Q: What does transition-state theory on RPBE//r2SCAN+rVV10 give for the etch step (*NH)SiF2(CH3) + HF(g) → *NH2 + SiF3(CH3)(g) (HF breaking the last Si-N back bond) on α-cristobalite SiO2(101) surface with 4.9 single silanols/nm² (1.63 nm² surface cell) (remark: r2SCAN+rVV10 missed its lab check on barriers)?
A: The base-10 logarithm of the reaction rate in s⁻¹ per unoccupied site, starting from the gaseous reactant at 1 Torr and 25 °C is -6.3, the base-10 logarithm of the reaction rate in s⁻¹ per unoccupied site, starting from the gaseous reactant at 1 Torr and 250 °C is -2.8, the base-10 logarithm of the reaction rate in s⁻¹ per unoccupied site, starting from the gaseous reactant at 1 Torr and 600 °C is -0.9, the log10 of the elementary-step rate constant in s⁻¹ from the adsorbed state at T = 25 °C is 0.9 and the log10 of the elementary-step rate constant in s⁻¹ from the adsorbed state at T = 250 °C is 5.7.

Q: What does transition-state theory on HSE06-D3(BJ)//r2SCAN+rVV10 with a ωB97M-V cluster correction give for the etch step (*Ge)3GeCl + HCl(g) → (*Ge)2GeCl2 + *GeH (HCl breaking the Ge-Ge back bond) on Ge(111) surface with each topmost Ge atom bonded to one H atom (1.25 nm² surface cell) (remark: r2SCAN+rVV10 missed its lab check on barriers)?
A: The base-10 logarithm of the reaction rate in s⁻¹ per unoccupied site, starting from the gaseous reactant at 1 Torr and 25 °C is -31.5, the base-10 logarithm of the reaction rate in s⁻¹ per unoccupied site, starting from the gaseous reactant at 1 Torr and 250 °C is -16.7, the base-10 logarithm of the reaction rate in s⁻¹ per unoccupied site, starting from the gaseous reactant at 1 Torr and 600 °C is -8.7, the log10 of the elementary-step rate constant in s⁻¹ from the adsorbed state at T = 25 °C is -25.5 and the log10 of the elementary-step rate constant in s⁻¹ from the adsorbed state at T = 250 °C is -9.4.